crystal; case; method; remark; thermochemical threshold energy at 0 K [eV]
Cl⁺ fragment ion production via e⁻ + SiCl2I2 → SiClI2 + Cl⁺ + 2e⁻ in the gas phase; -; CCSD(T)//ωB97X-D3(BJ); not checked against measurements; 17.30
the gas-phase dissociative ionization e⁻ + InH2(NHMe) → InH(NHMe)⁺ + H + 2 e⁻; -; B2GP-PLYP-D3(BJ)//ωB97X-D3(BJ); not checked against measurements; 9.47
gas-phase dissociative ionization e⁻ + GaMeF2 → GaF2 + CH3⁺ + 2 e⁻; -; B2GP-PLYP-D3(BJ)//ωB97X-D3(BJ); not checked against measurements; 13.05
the gas-phase dissociative electron attachment e⁻ + PCl4 → PCl3⁻ + Cl; -; PBE0-D3(BJ)//ωB97X-D3(BJ); not checked against measurements; -0.25
the gas-phase ion-pair formation e⁻ + Rh(Me-amd)2 → Rh(Me-amd)⁺ + Me-amd⁻ + e⁻; Me-amd: N,N'-dimethylacetamidinato; PBE0-D3(BJ)//ωB97X-D3(BJ); not checked against measurements; 8.55
gas-phase dissociative electron attachment e⁻ + Hf(OMe)3(SMe) → Hf(OMe)2(SMe) + OCH3⁻; -; r2SCAN-D4//ωB97X-D3(BJ); not checked against measurements; 3.58
dissociative electron attachment to gas-phase PdOCl yielding O⁻ and PdCl; -; r2SCAN-D4//ωB97X-D3(BJ); not checked against measurements; 1.76
gas-phase dissociative electron attachment e⁻ + Hf(NH2)2(NMe2) → Hf(NH2)2⁻ + NMe2; -; B2GP-PLYP-D3(BJ)//ωB97X-D3(BJ); not checked against measurements; 3.78
the gas-phase dissociative electron attachment e⁻ + 2-C4F6 → CF3CC⁻ + CF3; parent molecule: hexafluoro-2-butyne; r2SCAN-D4//ωB97X-D3(BJ); not checked against measurements; 1.16
gas-phase reaction e + Rh(CO)(PF3) → CO⁺ + Rh(PF3) + 2e; -; PBE0-D3(BJ)//ωB97X-D3(BJ); not checked against measurements; 15.62
the gas-phase dissociative ionization e⁻ + IrCp(C2H4)(CO) → IrCp(CO) + C2H4⁺ + 2 e⁻; -; r2SCAN-D4//ωB97X-D3(BJ); "not checked against measurements; a ground state's spin is unsure"; 12.79
F-atom loss on electron ionization of gaseous RhOF2 (products: RhOF⁺ + F + 2 e⁻); -; ωB97M-V//ωB97X-D3(BJ); not checked against measurements; 13.48
gas-phase dissociative ionization e⁻ + VO(OiPr)3 → V(OiPr)3⁺ + O + 2 e⁻; -; r2SCAN-D4//ωB97X-D3(BJ); not checked against measurements; 12.70
gas-phase ion-pair formation e⁻ + Cu(acac)(PH3) → Cu(PH3)⁺ + acac⁻ + e⁻; acac: acetylacetonato; B2GP-PLYP-D3(BJ)//ωB97X-D3(BJ); not checked against measurements; 7.51
the gas-phase ion-pair formation e⁻ + GaH(OMe) → GaH⁺ + OCH3⁻ + e⁻; -; r2SCAN-D4//ωB97X-D3(BJ); not checked against measurements; 9.36
the gas-phase dissociative ionization e⁻ + AsS2 → AsS⁺ + S + 2 e⁻; -; CCSD(T)//ωB97X-D3(BJ); not checked against measurements; 10.33
the gas-phase dissociative electron attachment e⁻ + InF → In + F⁻; -; CCSD(T)//ωB97X-D3(BJ); not checked against measurements; 2.03
gas-phase dissociative ionization e⁻ + MeN=CH2 → CH2NCH2⁺ + H + 2 e⁻; parent molecule: N-methylmethanimine; ωB97M-V//ωB97X-D3(BJ); -; 10.51
the gas-phase dissociative ionization e⁻ + CrO2F2 → CrO2F + F⁺ + 2 e⁻; -; B2GP-PLYP-D3(BJ)//ωB97X-D3(BJ); "not checked against measurements; the double hybrid and the other functionals disagree; spin-contaminated"; 24.73
the gas-phase dissociative electron attachment e⁻ + ScH2(NH2) → ScH2 + NH2⁻; -; r2SCAN-D4//ωB97X-D3(BJ); not checked against measurements; 3.72
the gas-phase dissociative electron attachment e⁻ + GaMe2(CH2Ph) → GaMe(CH2Ph) + CH3⁻; -; r2SCAN-D4//ωB97X-D3(BJ); not checked against measurements; 3.05
gas-phase dissociative ionization e⁻ + BMeCl → BMe + Cl⁺ + 2 e⁻; -; CCSD(T)//ωB97X-D3(BJ); not checked against measurements; 16.83
gas-phase dissociative ionization e⁻ + SnH2(py) → SnH2⁺ (as loosely held pieces) + pyridine + 2 e⁻; py: pyridine; CCSD(T)//ωB97X-D3(BJ); not checked against measurements; 8.70
e + W(CO)3(NH3) → CO + W(CO)2(NH3)+ + 2e (dissociative ionization, gas phase); -; PBE0-D3(BJ)//ωB97X-D3(BJ); not checked against measurements; 9.54
gas-phase dissociative ionization e⁻ + CrO2H(OiPr) → CrO2H + OiPr⁺ (rearranged) + 2 e⁻; -; B2GP-PLYP-D3(BJ)//ωB97X-D3(BJ); "not checked against measurements; the double hybrid and the other functionals disagree; spin-contaminated"; 11.90
dissociative electron attachment to gas-phase CCl2I yielding I⁻ and CCl2; -; r2SCAN-D4//ωB97X-D3(BJ); not checked against measurements; -1.18
gas-phase dissociative ionization e⁻ + BMe2I → BMe2⁺ + I + 2 e⁻; -; PBE0-D3(BJ)//ωB97X-D3(BJ); not checked against measurements; 9.76
gas-phase dissociative ionization e⁻ + GaCl(OEt) → Ga(OEt) + Cl⁺ + 2 e⁻; -; r2SCAN-D4//ωB97X-D3(BJ); not checked against measurements; 15.41
dissociative electron attachment to gas-phase SiCl(OH) yielding Cl⁻ and Si(OH); -; CCSD(T)//ωB97X-D3(BJ); not checked against measurements; 1.08
gas-phase dissociative ionization e⁻ + GaMe(SMe) → Ga(SMe) + CH3⁺ + 2 e⁻; -; B2GP-PLYP-D3(BJ)//ωB97X-D3(BJ); not checked against measurements; 10.93
the gas-phase dissociative ionization e⁻ + InF → In + F⁺ + 2 e⁻; -; r2SCAN-D4//ωB97X-D3(BJ); not checked against measurements; 22.91
the gas-phase dissociative electron attachment e⁻ + SnClI → SnCl + I⁻; -; PBE0-D3(BJ)//ωB97X-D3(BJ); not checked against measurements; -0.21